| Formula | Space group | Case | measured | Method | Remark | Calculated bandgap [eV] |
|---|---|---|---|---|---|---|
| Bi3AsO6 | C2/c, #15 | - | - | HSE06 | - | 3.03 |
| ThSmGe2 | I41/amd, #141 | - | - | r2SCAN | 4f levels left out | 0.00 |
| Ba5As3O | I4/mcm | - | - | HSE06 | - | 0.82 |
| WYN3 | R3c, #161 | - | - | HSE06 | - | 2.50 |
| Ca2FeIr5B2 | P4/mbm | - | - | r2SCAN | - | 0.00 |
| CuI | Pnma, #62 | - | CuI (γ, zincblende, F-43m): band gap 3.12 eV (direct) | HSE06 | - | 2.60 |
| AlGaTe2 | P-6m2, #187 | - | - | HSE06 | - | 1.00 |
| Hf3Sc6Ag2Sr6Ba6Li4O24Te6 | F222, #22 | - | - | HSE06 | - | 3.08 |
| Ni3Co3GeP2 | P-62m, #189 | - | - | LDA | - | 0.00 |
| Ga16Sn7GeO40 | Pmm2 | - | - | r²SCANh | - | 3.86 |
| MgZn3TeS3 | P3m1 | - | - | HSE06 | - | 1.33 |
| Al2Te2Se | Pm, #6 | - | - | HSE06 | - | 1.31 |
| GeSi3 | P-3m1, #164 | - | - | HSE06 | - | 0.73 |
| Bi3K4SbO12 | R3, #146 | - | - | r2SCAN | - | 1.32 |
| GaIn2Te3 | P-3m1, #164 | - | - | HSE06 | - | 0.85 |
| LaBO3 | Pnma | - | - | HSE06 | - | 6.68 |
| W4Mg2CuSbO16 | P2/c, #13 | - | - | HSEsol | - | 2.50 |
| BaSr2(AsO4)2 | R-3m | - | - | HSE06 | - | 6.10 |
| Na2(BH4)Cl | P4/nbm | - | - | HSE06 | - | 7.31 |
| HfY2S5 | C2/m, #12 | - | - | HSE06 | - | 2.33 |
| In8ZnMg3S16 | P2/m, #10 | - | - | an optimally tuned hybrid with spin-orbit coupling | - | 2.38 |
| In4Pt8Hf8Sb4H | P2, #3 | spin polarization neglected | - | r2SCAN | - | 0.00 |
| Al7GaMn3SrTe16 | P1, #1 | - | - | HSE06 | - | 1.85 |
| Ga3O4F | Pnnm, #58 | - | - | r2SCAN | - | 2.86 |
| Y3O4F | C2/m, #12 | - | - | HSE06 | - | 5.80 |
| Rh4In3Li2NaF24 | R-3, #148 | - | - | HSE06 | - | 3.51 |
| Ba2BS6 | P21/c, #14 | - | - | r²SCAN+rVV10 | - | 2.46 |
| Be4CdTe5 | Imm2, #44 | - | - | r²SCAN+rVV10 | - | 1.93 |
| Bi2Ti2N | R-3m, #166 | - | - | r²SCAN+rVV10 | - | 0.00 |
| AgLuSi2O6 | C2/c, #15 | - | - | HSE06 | - | 4.39 |
| In5AuSe8 | P-42m, #111 | - | - | HSE06 | - | 0.91 |
| CaSb2O4 | P42/mbc, #135 | - | - | HSE06 | - | 3.62 |